DFT results

According to DFT (r2SCAN), Te at the Σ5 (310)[001] symmetric tilt grain boundary in fcc Ag (substituting for Ag 1.3 Å from the boundary plane, one solute atom per 1.07 nm²) (remark: this method missed its lab check) has a segregation energy relative to a substitutional site in bulk Ag (negative = favorable segregation) of -0.56 eV.